HfSeS (P3m1), 1 + 1 superlattice / r²SCAN+D3(BJ) (remark: doubtful: two programs disagree under rev-vdW-DF2) / lattice thermal conductivity parallel to c (300 K): 2.722 W/mK
PdCu2Al3 (P4/mmm) / WC / density of states N(E) averaged over approximately E$_{F}$ ± 0.2 eV: 0.229 states/eV per atom
ZnIn2GeO6 (R-3) / GGA-PBEsol / volume per atom: 11.1 Å³ per atom
CuAlCOCl4 (P-1), -1% uniaxial strain along [100] / ωB97X (remark: doubtful: the cell may not be fully relaxed) / theoretical direct gap E$_{g}$,dir: 10.83 eV
Sc$_{3}$Ru$_{2}$Zn (P4/mmm) / r²SCAN+D3(BJ) / density of states N(E) averaged over approximately E$_{F}$ ± 0.2 eV: 0.598 states/eV per atom
Ti2Ge3C5 (P3m1) / GGA-PBEsol / Debye characteristic temperature from elastic data: 603.2 K
ScAlPAs (P3m1) / M06-2X / theoretical electronic band gap: 4.23 eV
Zr$_{2}$MgIn (Pmmm) / PET-OMAD-S (machine-learned potential) / VRH shear modulus G: 35.03 GPa / isotropic Young's modulus in the Voigt–Reuss–Hill (VRH) scheme: 92.22 GPa / Poisson's ratio from the Hill-averaged bulk and shear moduli: 0.316 / longitudinal wave velocity of the polycrystalline aggregate: 4.540 km s⁻¹ / speed of sound (shear waves, polycrystal): 2.354 km s⁻¹ / Debye characteristic temperature from elastic data: 283.8 K
Mg$_{2}$SiGeP$_{4}$ (I-4) / r²SCAN+rVV10 / ΔH$_{f}$: -0.46 eV atom⁻¹
Ti$_{3}$NbMoGe$_{3}$ (P4mm) / rMS-RPBEl / density of states N(E) averaged over approximately E$_{F}$ ± 0.2 eV: 0.486 states/eV per atom / spin polarisation near the Fermi level: 2.31 % / maximum local spin moment: 0.683 μB
InAl$_{2}$AsP$_{2}$ (P3m1) / MS1 / ΔH$_{f}$: -0.54 eV atom⁻¹
In$_{6}$N$_{5}$As (P31m) / GFN1-xTB (tight binding) / c$_{44}$: 18.69 GPa / Poisson's ratio from the Hill-averaged bulk and shear moduli: 0.352 / Vickers hardness (empirical model): 3.482 GPa / longitudinal wave velocity of the polycrystalline aggregate: 4.022 km s⁻¹ / speed of sound (shear waves, polycrystal): 1.921 km s⁻¹ / Debye characteristic temperature from elastic data: 243.3 K
A15 Nb$_{3}$Au, +1% biaxial strain in the (110) plane, other dimensions held / r²SCAN+SOC / density of states N(E) averaged over approximately E$_{F}$ ± 0.2 eV: 1.422 states/eV per atom / energy difference ΔE with respect to the unstrained lattice: 4.765 meV per atom / average in-plane stress (σ$_{xx}$ + σ$_{yy}$)/2 (tensile > 0): 4.087 GPa
La$_{2}$CuSiAl$_{6}$ (P4mm) / r²SCAN / ΔH$_{f}$: -0.46 eV atom⁻¹
Sn$_{3}$S$_{2}$Te (P-3m1) / GGA-PBEsol / lowest ω$_{opt}$(Γ) (< 0 if imaginary): 11.72 cm⁻¹
Ba$_{2}$AgAsO$_{6}$ (I4/m) / GGA-PBEsol / lowest ω$_{opt}$(Γ) (< 0 if imaginary): 109.7 cm⁻¹